CsSnIBr₂ (P4/mbm, No. 127) was studied in r2SCAN+rVV10, where its total magnetic moment per atom equals 0.00 Bohr magnetons per atom.
Within r2SCAN, LaPtSi₃ (I4mm, No. 107) is found to have a total magnetic moment per atom of 0.00 Bohr magnetons per atom.
Within PBEsol, ZnAl (P-6m2) is found to have a total magnetic moment per atom of 0.00 Bohr magnetons per atom.
LiZr₂N₃ (C2/m, No. 12) was studied in PBEsol, where its total magnetic moment per atom equals 0.00 Bohr magnetons per atom.
K3AlSb2O6 (P-3m1) was studied in r2SCAN, where its total magnetic moment per atom equals 0.00 Bohr magnetons per atom.
Within vdW-DF3-opt2, ZrO2 (P42/nmc) is found to have a total magnetic moment per atom of 0.00 Bohr magnetons per atom.
KSnAs (Pmn2₁, No. 31) was studied in r2SCAN, where its total magnetic moment per atom equals 0.00 Bohr magnetons per atom.
Lu3Pd3Bi2As (P-62m) was studied in r2SCAN, where its total magnetic moment per atom equals 0.00 Bohr magnetons per atom.
LiBC (lithium borocarbide) (P6₃/mmc, No. 194) was studied in r2SCAN, where its total magnetic moment per atom equals 0.00 Bohr magnetons per atom.
Within r2SCAN, cubic CsHgCl₃ is found to have a total magnetic moment per atom of 0.00 Bohr magnetons per atom.
Within optB86b-vdW, AgCuI₂ (Pccm, No. 49) is found to have a total magnetic moment per atom of 0.00 Bohr magnetons per atom.
AlSbO₄ (aluminium antimonate) (P2/c, No. 13) was studied in HSE06, where its total magnetic moment per atom equals 0.00 Bohr magnetons per atom.
Within r2SCAN, Ca₄MgHg₅ (P4/mmm, No. 123) is found to have a total magnetic moment per atom of 0.00 Bohr magnetons per atom.
β-Ge3N4 (P63/m) was studied in PBEsol, where its total magnetic moment per atom equals 0.00 Bohr magnetons per atom.
Within r2SCAN, Mg₄ZnO₅ (I4/mmm, No. 139) is found to have a total magnetic moment per atom of 0.00 Bohr magnetons per atom.
Within r2SCAN+D4, H₃SI (P6₃mc, No. 186) is found to have a total magnetic moment per atom of 0.00 Bohr magnetons per atom.